Calculated properties

Within hybrid DFT (HSE06), W replacing Si in 4H-silicon carbide (P63mc) (Wyckoff 2a site, 4-fold coordinated by C, mean neighbour distance 1.88 Å) is found to have an E_ZPL (hole capture, initial charge 0) of 1.68 eV, a structural relaxation energy after a defect of charge 0 captures a hole of 0.34 eV, a mean phonon energy ħω for hole capture at q = 0 of 91 meV, a lower bound on the Huang–Rhys factor S for hole capture in charge state 0 of 3.8, a ΔEb (classical, nonradiative hole capture, q = 0) of 1.31 eV and a free-to-bound emission peak (radiative hole capture, initial q = 0) of 1.34 eV.

Within transition-state theory on ωB97M-V with Lindemann falloff, the gas-phase reaction Si(CH3)3(OC(CF3)(CHC(CF3)(O))) → Hhfac + Si(CH2)(CH3)2 (Hhfac: hexafluoroacetylacetone (enol)) (remark: this method missed its lab check on main-group rates; the saddle lies below the separated products) is found to have a log10 of the first-order rate constant in s⁻¹ at 300 °C under 100 Pa of N2 of -13.7.

Within ωB97M-V//ωB97X-D3(BJ), the gas-phase dissociation Ir(acac)(CO)2⁻ → Ir(CO)2 + acac⁻ (acac: acetylacetonato) (remark: not checked against measurements) is found to have a D(0 K) of 2.09 eV.

A vacancy in Ge (germanium) (at the measured lattice, charge -2, spin 1, about C3v symmetry, nucleus: Ge with 4 Ge at 2.45 to 2.46 Å, 4.27 Å from the atom with the most spin, mean of 3 alike) was studied in DD-PBE0 on HSE06 geometries (remark: the ground state is unsure; probably depends on the cell's size; sensitive to the k-mesh), where its spin-up minus spin-down electron count in the atom's Voronoi cell equals 0.023 electrons.

the gas-phase reaction Mo(CH2CHCH2)Cp(CO)2 → Mo(CH2CHCH2)(CO)2 + Cp was studied in RPBE//PBE0-D3(BJ) (remark: not checked against measurements; a ground state's spin is unsure), where its reaction enthalpy at 298 K equals 381.9 kJ/mol.

Within r2SCAN+rVV10, TiF4-adsorbed hydroxylated anatase TiO2 (001) surface, 4.7 terminal OH groups/nm² (non-dissociative adsorption, θ = 0.78 nm⁻²) (remark: partly dissociated, with a bond stretched by over 18%; the real surface's reconstruction is left out) is found to have a total Bader charge summed over the adsorbate atoms, net of nuclear charge of -0.31 e and a vacuum energy level shift on adsorption of 0.13 eV.

Within binary-encounter-Bethe (BEB) theory on Hartree-Fock orbitals with an ωB97M-V threshold, gaseous PbF3 (name: lead trifluoride) (remark: not checked against measurements; too low, as an outer core shell is left out) is found to have a peak total electron-impact ionisation cross-section of 5.83 Å² and an energy of the electron-impact ionisation cross-section maximum of 108 eV.

The W-S pair (W on Cu's site and S on Cu's site) in Cu (Fm-3m) (108-site supercell, 4.55 Å apart, on lattice sites 4.37 Å apart, sharing 2 host neighbours) was studied in DFT (r2SCAN) (remark: this method missed its lab check on indium's pairs in Cu and Ag; the interaction reaches far, so further shells and periodic images may matter), where its E_bind (> 0 attractive, < 0 repulsive) equals 0.082 eV.

Within PBE0-D3(BJ)/SMD//B3LYP-D4, SiF3–OSi(OH)F2 + H2O (aqueous Si–O cleavage, SiO2 cluster model) (microsolvated by 3 additional waters, in pure water, associative channel) (remark: this method missed its lab check) is found to have a G_rel of the reactant complex (RC) at 25 °C, with the infinitely separated reactants set to zero of 11.9 kJ/mol, a free energy of intermediate 1 (adduct) at 25 °C with respect to the separated reactants of -9.1 kJ/mol, a ΔG of TS2 vs. separated reactants (H transfer, 25 °C) of -6.2 kJ/mol, a Gibbs free energy of the second intermediate (adduct) relative to the separated reactants at 25 °C of -10.5 kJ/mol, a free energy of the third transition state (Si-O bond breaking with hydrogen transfer) with respect to the isolated reactants at 25 °C of 17.1 kJ/mol and a ΔG of the product complex vs. separated reactants (25 °C) of 3.6 kJ/mol.

Within optB88-vdW//rev-vdW-DF2, Al(CH3)F2_ads → Al(CH3)F_ads + F_ads on aluminum-terminated Al3Ti(110) (remark: the same calculation in rev-vdW-DF2 missed its lab check) is found to have an ETS − EIS, with the adsorbed reactant as initial state of 0.61 eV and a transition-state energy relative to the gas-phase reactant of -1.26 eV.

An O atom (bonded to 2 In and 1 Zn; to 3 In and 1 Zn without the defect; 3.25 Å from the defect) at interstitial H (charge -1; as H on metal; nearest metals In at 1.8 Å, Zn at 1.8 Å, Ga at 2.8 Å, In at 2.9 Å and Zn at 3.0 Å) in amorphous In-Ga-Zn oxide (In:Ga:Zn = 4:2:3) was studied in DFT (r2SCAN) (remark: not checked against measurements; a learned potential made the glass; usually not the lowest form at this charge; without the cell's charged background, about 0.2 eV higher per unit of positive charge; with the core hole its sign may differ), where its initial-state O 1s core-level binding energy shift relative to the O average in the defect-free film equals -0.11 eV and its initial-state O 1s core-level binding energy shift relative to the same atom in the defect-free structure equals -0.05 eV.

Within r2SCAN+rVV10, the reaction Si-O + NH3 → Si-NH2 + H-O of one molecule with one Si-O bond in amorphous SiO2 with one OH group per six Si atoms (Si36O75H6 model) (precursor state, intact molecule beside a representative 1.61 Å bond in a 156° Si–O–Si bridge, target Si bound to 4 O, departing O to 2 Si) (remark: the glass is a bond-switching model) is found to have a partial charge of the attacked silicon from Bader analysis of 3.27 e, an AIM charge on the departing oxygen atom of -1.64 e, a QTAIM charge of the molecule's N atom of -1.18 e and a transferred-H Bader charge of 0.40 e.

Within hybrid DFT (HSE06), Au on Si's site next to interstitial H in diamond cubic Si (Fd-3m) (net spin 1 μB at charge +1 and 2 μB at charge 0) (remark: the spin is unsure; such values missed their lab check) is found to have a full width at half maximum of the emission band at 0 K for electron capture at charge +1 of 0.11 eV and a photoluminescence linewidth at 0 K for recombination of a valence-band hole with the defect in charge state 0 of 0.10 eV.

gaseous AlH2(tBu)⁺ (doublet, cation of: (tert-butyl)dihydridoaluminium) was studied in ωB97X-D3(BJ), where its ZPE equals 3.619 eV.

Within PBEsol + Boltzmann transport with a constant relaxation time, BaPt2 (Fd-3m) (r2SCAN structure) (remark: the same calculation in r2SCAN missed its lab check on Hall coefficients for a constant mean free path; the mean Hall coefficient's sign depends on the scattering that is assumed) is found to have a normal Hall coefficient at 295 K (low field, negative for n-type conduction) of 1.27 ×10⁻¹⁰ m³/C.

Within hybrid DFT (HSE06), the F_O defect in a-In-Ga-Zn-O with a cation ratio of In:Ga:Zn = 3:1:1 (O site, first-shell In at 2.10, 2.18, 2.23 and 2.40 Å in the undefected cell) (remark: a learned potential made the glass; not checked against measurements; one site in one model) is found to have a (+1/-1) charge transition level below the CBM of -1.25 eV.

an R-type BN homobilayer with Ab Bc stacking (layers pressed together at 1 GPa, registry given from bottom to top, anions as capital letters) was studied in rev-vdW-DF2 (remark: not checked against measurements), where its VBM relative to the vacuum level above equals -5.883 eV and its CB edge position vs. top vacuum level equals -1.462 eV.

An O atom (bonded to 3 In and 1 Zn; 2.86 Å from the defect) at interstitial H (charge -1; as H on metal; nearest metals Zn at 1.8 Å, In at 1.8 Å, Zn at 3.0 Å, Ga at 3.0 Å and In at 3.0 Å) in amorphous indium gallium zinc oxide with an atomic ratio of In:Ga:Zn = 2:1:2 was studied in DFT (r2SCAN) (remark: such values missed their lab check; a learned potential made the glass; usually not the lowest form at this charge; includes a lasting rearrangement of the glass), where its ¹⁷O quadrupole coupling C_Q (eQV_zz/h) equals 1.10 MHz and its quadrupole asymmetry parameter η equals 0.38.

Within scalar-relativistic r2SCAN, a neutral F atom interacting with a neutral Co atom in vacuum (energetically lowest electronic state obtained) is found to have an ε_HOMO(R = 0.4 Å) of -5.90 eV, an ε_HOMO(R = 0.45 Å) of -5.62 eV, an ε_HOMO(R = 0.5 Å) of -5.43 eV, an ε_HOMO(R = 0.6 Å) of -5.07 eV, an ε_HOMO(R = 0.7 Å) of -4.74 eV and an ε_HOMO(R = 0.8 Å) of -4.56 eV.

Within LAK on r2SCAN geometries, a Zn atom (bonded to 5 O; 2.49 Å from the defect) at interstitial H (charge -1; as a hydroxyl; nearest metals Zn at 2.4 Å, Zn at 2.5 Å, Ga at 2.5 Å, Ga at 2.5 Å and In at 2.8 Å) in amorphous InGaZnO4 (remark: such values missed their lab check; a learned potential made the glass; metals trap two of the electrons, and in HSE06 such forms are almost never as stable as charge +1) is found to have an electric quadrupole interaction constant C_Q(⁶⁷Zn) of -17.4 MHz.

Within r2SCAN-D4//ωB97X-D3(BJ), gaseous Si(nPr)(OMe)2 (name: dimethoxo(propyl)silicon) (remark: not checked against measurements) is found to have a vertical ionization energy of 7.08 eV, an AIE of 5.88 eV, an electron affinity at the fixed neutral geometry of 0.26 eV, an adiabatic electron affinity (EA_a) of 1.01 eV and a vertical detachment energy of the anion of 1.73 eV.

An O atom (neighbours Ga at 1.81 Å (which has 4 O), Ga at 1.84 Å (4 O), Zn at 2.12 Å (5 O); 2.68 Å from the defect) at an O vacancy holding one H (charge +1; as H on metal; the missing O was bonded to 3 Ga; nearest metals Ga at 2.0 Å, Ga at 2.4 Å, Ga at 2.5 Å, Ga at 3.1 Å and Zn at 3.5 Å) in gallium zinc oxide (amorphous, 5 Ga per 1 Zn) was studied in HSE06 on r2SCAN geometries (remark: such values missed their lab check; a learned potential made the glass), where its ¹⁷O quadrupole coupling C_Q (eQV_zz/h) equals 5.33 MHz and its quadrupole asymmetry parameter η equals 0.63.

Within PBEsol + Boltzmann transport, Ru2Si (Pnma) (remark: the same calculation in r2SCAN missed its lab check; the mean free path is too short for Boltzmann transport to be reliable) is found to have an a-axis phonon-limited resistivity at 673 K of 121 μΩ·cm, an electron-phonon resistivity at 673 K along [010] of 60.2 μΩ·cm, a c-axis phonon-limited resistivity at 673 K of 108 μΩ·cm and a direction-averaged phonon-limited resistivity at 673 K of 87.9 μΩ·cm.

the [Zn(C7H6N2)(H2O)5]²⁺ complex in water (octahedral, singlet, ligand bound by 1 ring N, protonated at ring N; ligand, in any protonation state: benzimidazole) was studied in B3LYP-D4/C-PCM with 12 explicit outer waters, where its average distance between Zn and the coordinating ring N of the ligand equals 2.090 Å, its average zinc–water bond length equals 2.165 Å, its number of H-bonds donated to outer-shell waters equals 10 and its number of hydrogen bonds accepted from outer-sphere water molecules equals 4.

Mo(110) with adsorbed CH3CCHC(CH3)O was studied in rev-vdW-DF2, where its q_Bader(ads) equals -1.60 e, its work function shift on adsorption at 1 adsorbate per 1.12 nm² equals -0.63 eV and its largest harmonic frequency of the adsorbed species equals 3023 cm⁻¹.

gaseous YCl3(C2H4)⁻ (doublet, anion of: trichloro(ethylene)yttrium) was studied in ωB97X-D3(BJ), where its maximum Hirshfeld spin population on a single Cl atom equals 0.02 and its Hirshfeld spin population on the ethylene ligand equals 0.72.

the gas-phase reaction [CdI2]2 → 2 CdI2 was studied in a collision-limit estimate on r2SCAN-D4//PBE0-D3(BJ) (remark: not checked against measurements), where its upper-limit estimate of log10(k∞ / s⁻¹) at T = 200 °C equals 7.3, its upper-limit estimate of log10(k∞ / s⁻¹) at T = 300 °C equals 9.0 and its upper-limit estimate of log10(k∞ / s⁻¹) at T = 400 °C equals 10.1.

Within RPBE, Ir (iridium) (Fm-3m) (tensile axis ∥ [110], all other σij = 0) (remark: past the first instability in r2SCAN) is found to have a true stress σ at a tensile strain of 8.8% of 26.5 GPa, a true stress σ at a tensile strain of 10% of 26.9 GPa, a true stress σ at a tensile strain of 11.2% of 26.6 GPa and a true stress σ at a tensile strain of 12.5% of 25.3 GPa.

The reaction HfCl4 → HfCl3* + Cl* at a full inhibitor layer of N,N-dimethylaniline (bound by PhNMe2 → C8H10N* + ½ H2; 1.9 per nm²) on bare Ru(0001) surface (slab cell with a surface area of 1.57 nm²) was studied in rev-vdW-DF2//r2SCAN+rVV10 (remark: not checked against measurements; the inhibitors move aside, over an unknown barrier; the top may be a constrained point on the way into the layer), where its saddle-point energy relative to the isolated reactants equals 1.03 eV and its transition-state energy difference between the inhibited and uninhibited surfaces (inhibited − uninhibited, each at its best site) equals 3.36 eV.

Within ωB97X-D3(BJ), gaseous FeI2(CO)3⁻ (doublet, anion of: tricarbonyldiiodoiron) is found to have a minimum stockholder (Hirshfeld) spin population summed over C and O of one carbonyl ligand of -0.04 and a highest Hirshfeld spin population among the CO ligands of -0.01.

Within TASK, oxygen vacancy near the a-HfO2/a-InGaZn4O7 interface (3.1 Å deep in the a-HfO2 layer measured from interface 2, bonded to 3 Hf and 1 Zn) (remark: one site in one model; one charge is only metastable; the same calculation in HSE06 missed its lab check) is found to have a trap energy ET − EV for the +1/0 transition, with respect to the a-InGaZn4O7 valence band of 3.00 eV.

Within r2SCAN on r2SCAN+rVV10 geometries, a free-standing (111) film of 3 cation layers cut from polar orthorhombic (Pca21) Hf0.5Zr0.5O2 (polar axis c, Hf and Zr in alternate planes, with 4 × (O replaced by 2 F) on each face per 45 Å² cell) (remark: not checked against measurements; it may have no barrier to the lower form; only metastable) is found to have a vacuum level offset ΔE_vac (positive polar face minus negative polar face) of 0.17 eV.